First-principles data

## (110)-oriented VAu3 surface (No. 129), t_film = 4.4 Å
HSE06 results
theoretical Eg: 0.00 eV

## Zr2TiS6 (No. 164), neutral V_S defect (site 1 of 3), 36 atoms/cell
HSE06+D3(BJ) results
theoretical ε(lowest unoccupied) − ε(highest occupied): 0.670 eV
cell spin magnetic moment: 2 μB
largest local magnetic moment (spin contribution): 0.600 μB

## Hf3S5Te (No. 157)
PET-OMat-S+D3(BJ) (machine-learned potential) results
VRH shear modulus G: 25.51 GPa
polycrystalline Young's modulus (Hill): 61.22 GPa
elastic modulus C11: 120.0 GPa
elastic modulus C12: 21.22 GPa
elastic modulus C13: 8.53 GPa
elastic modulus C33: 38.12 GPa

## IrTe5 (No. 12)
PET-OMat-S (machine-learned potential) results
frequency of the lowest Γ-point optical mode (negative values denote imaginary frequencies): 53.18 cm-1

## (100)-oriented La5Ir2Zn5 surface (No. 12), t_film = 5.7 Å
PET-OMat-S (machine-learned potential) results
specific surface energy: 0.80 J m-2

## Sc4As3Te (Cmmm)
HISS results
electronic density of states near the Fermi level (within about 0.4 eV): 0.224 states/eV per atom

## (10-10)-oriented LaRh2 surface (No. 194), t_film = 13.9 Å
r2SCAN results
specific surface energy: 1.49 J m-2

## MgIrZn2 (No. 119), Cd_Mg defect, 1 out of 9
r2SCAN results
electronic density of states near the Fermi level (within about 0.4 eV): 0.342 states/eV per atom

## (001)-oriented Ba2NiO4 surface (No. 139), t_film = 12.9 Å
r2SCAN+rVV10 results
specific surface energy: 0.51 J m-2

## LaCuCdAs2 (No. 156), neutral Cd_Cu defect, 45 atoms/cell
r2SCAN results
average outward relaxation of the first-neighbor shell around the defect: 0.111 angstrom
max. displacement of host atoms: 0.131 angstrom

## SrTl2O2 (No. 166), 2D sheet, layer number N = 1
r2SCAN+D3(BJ) results
E_form: -1.60 eV/atom

## chalcopyrite cadmium germanium diarsenide, S_As defect, 1 out of 16
r2SCAN results
ΔE_sub: 0.13 eV

## (100)-oriented GaAl2N3 surface (No. 119), t_film = 9.4 Å
AM05 results
conduction band minimum below the vacuum level: 3.14 eV

## Pb5CdS6 (P-3m1), (10-10) surface, 3.6 Å film
r2SCAN results
ionization potential: 4.68 eV

## HfZrSi2 (P4/mmm), (110) surface, 5.3 Å film
PBEsol results
remark: doubtful
electronic density of states near the Fermi level (within about 0.2 eV): 0.434 states/eV per atom

## IrPdGe2 (No. 31)
LDA results
remark: doubtful: it includes the strain energy of another functional's geometry
E_form: -0.46 eV/atom

## Hf2VSnSe8 (P2/m), sheet, 2 layers
HSE06+D3(BJ) results
remark: not the ground state
conduction band minimum below the vacuum level: 5.53 eV

## AgSbH6 (No. 225)
r2SCAN results
volume per atom: 12.8 Å³ per atom

## (110)-oriented B1 zinc monoxide surface, t_film = 7.6 Å
HSE03 results
theoretical Eg: 0.89 eV
measured: bulk ZnO (P63mc): band gap = 3.44 eV (0 K)

## CoCuSnBi (P3m1), neutral Bi vacancy, 36-atom cell, from the pure elements
r2SCAN results
defect formation enthalpy ΔHf: 2.18 eV

## Zr2Ni2GeSb (No. 43)
r2SCAN results
electronic density of states near the Fermi level (within about 0.4 eV): 0.390 states/eV per atom

## TiGe, thin (001)-oriented layer, ~9 Å thick
LDA (VWN) results
electronic density of states near the Fermi level (within about 0.2 eV): 0.523 states/eV per atom

## Mg3CdTe4 (No. 115), As_Te defect (next to 2 Cd and 2 Mg), 1 out of 16
r2SCAN results
a: 4.541 angstrom
c lattice constant: 13.07 angstrom
mean distance between the dopant and its 4 nearest neighbours: 2.615 angstrom
change in cell volume per atom: -1.359 %

## scheelite-type barium tungsten oxide (No. 88), Ge_W defect, 25% Ge doping
r2SCAN results
a: 5.633 angstrom
c lattice constant: 12.70 angstrom
mean distance between the dopant and its 4 nearest neighbours: 1.757 angstrom
change in cell volume per atom: -0.273 %

## TiPt4S4Se6 (No. 156), neutral Pt_Se defect (site 3 of 6), 45 atoms/cell
SCAN+rVV10 results
electronic density of states near the Fermi level (within about 0.4 eV): 0.177 states/eV per atom

## Y3Rh2AgIn3 (No. 157), neutral Y_Rh defect, 27 atoms/cell
r2SCAN results
average outward relaxation of the first-neighbor shell around the defect: 0.192 angstrom
max. displacement of host atoms: 0.483 angstrom

## Sc2Pt2Ga, (100) film, about 8 Å thick (on the ordered crystal's own axes)
optB88-vdW results
electronic density of states near the Fermi level (within about 0.2 eV): 0.770 states/eV per atom

## Li4Sr4Bi3Sb (No. 107)
PBEsol results
remark: doubtful
mean electronic dielectric constant ε∞: 12.03
n_avg (long-wavelength limit, mean over directions): 3.468

## Ba2TiMnSe6 (P-3m1), (10-10) surface, 18.0 Å film
HSE06 results
remark: not the ground state
net magnetization: 0.30 μ_B/atom

## MgY2S4 (No. 36)
HSE06 results
theoretical largest gap near EF: 2.223 eV
theoretical ε(lowest unoccupied) − ε(highest occupied): 2.223 eV
measured: MgY2S4 (phase not stated): band gap = 2.38 eV (monoclinic)

## GeSi7 (No. 8), Mg_Si defect (site 3 of 7), 14.3% Mg doping
r2SCAN results
a: 13.65 angstrom
unit-cell edge length b: 3.836 angstrom
c lattice constant: 6.756 angstrom
mean distance between the dopant and its 4 nearest neighbours: 2.662 angstrom
change in cell volume per atom: 7.447 %

## MgZnGa4O8 (No. 160), neutral O_i defect, 28-atom host supercell, chemical potentials taken from the elemental phases
HSE06 results
defect formation enthalpy ΔHf: 2.60 eV